Computed values

Calculations on InSiTe3 (P-31m) with DFT (LDA) yield a minimum optical phonon frequency ω_min at the Γ point (imaginary modes negative) of 27.31 cm⁻¹.
Calculations on ordered CoAlSi0.5Ge0.5 (Imma) with DFT (PBEsol) yield a minimum optical phonon frequency ω_min at the Γ point (imaginary modes negative) of 137.6 cm⁻¹.
With DFT (r2SCAN), we obtain for KNaHfF6 (P312) a minimum optical phonon frequency ω_min at the Γ point (imaginary modes negative) of 67.38 cm⁻¹, an average electronic part of the relative permittivity of 1.861, an isotropically averaged refractive index n(λ → ∞) of 1.364 and a birefringence (ne − no) of -0.018.
Calculations on Mn2CoGe (F-43m) (+1.5% uniaxial strain along [001]) with hybrid DFT (HSE06) yield a minimum optical phonon frequency ω_min at the Γ point (imaginary modes negative) of 146.3 cm⁻¹.
Calculations on half-Heusler ErPdSb with DFT (PBEsol) yield a minimum optical phonon frequency ω_min at the Γ point (imaginary modes negative) of 136.6 cm⁻¹.
With PET-OMat-S (machine-learned potential), we obtain for ordered PbGe0.5Sn0.5 (P3m1) a minimum optical phonon frequency ω_min at the Γ point (imaginary modes negative) of 15.00 cm⁻¹.
Calculations on NbOClBr2 (C2) (-2.4% uniaxial strain along [100]) with r²SCAN+D3(BJ) yield a minimum optical phonon frequency ω_min at the Γ point (imaginary modes negative) of 41.48 cm⁻¹.
Calculations on Al4NP2As (Amm2) with GFN1-xTB (tight binding) yield a minimum optical phonon frequency ω_min at the Γ point (imaginary modes negative) of 58.52 cm⁻¹.
Calculations on Cu2CdSnSeTe3 (Cm) (-3% uniaxial strain along [010]) with MACE-MPA-0 (machine-learned potential) yield a minimum optical phonon frequency ω_min at the Γ point (imaginary modes negative) of 43.21 cm⁻¹.
Calculations on Y3Zn (P4/mmm) with DFT (PBEsol) yield a minimum optical phonon frequency ω_min at the Γ point (imaginary modes negative) of 99.98 cm⁻¹, a phonon resistivity ρph perpendicular to c at T = 300 K of 50.81 μΩ·cm, a phonon-limited resistivity along the c axis at 300 K of 92.57 μΩ·cm, a dimensionless electron–phonon coupling λel-ph of 0.508 and a 300 K electron mean free path of 2.964 nm.
With SevenNet-0 (machine-learned potential), we obtain for Mo2IrZn (P4/mmm) a minimum optical phonon frequency ω_min at the Γ point (imaginary modes negative) of 83.29 cm⁻¹.
Calculations on CsKIn2O2 (Cm) (+2.4% shear strain between [001] and [010]) with DFT (PBEsol) yield a minimum optical phonon frequency ω_min at the Γ point (imaginary modes negative) of 54.73 cm⁻¹.